Computed values

When the reaction AsH2C(CH3)3(g) → AsHC(CH3)3* + H* (dissociative adsorption) at two neighbouring top atoms (bare Si and bare Si) on otherwise hydrogen-terminated Si(111) surface (1.15 nm² cell) is calculated with r2SCAN+rVV10, the length of the new As-Si bond in the product is 2.40 Å and the length of the new H-Si bond in the product is 1.49 Å.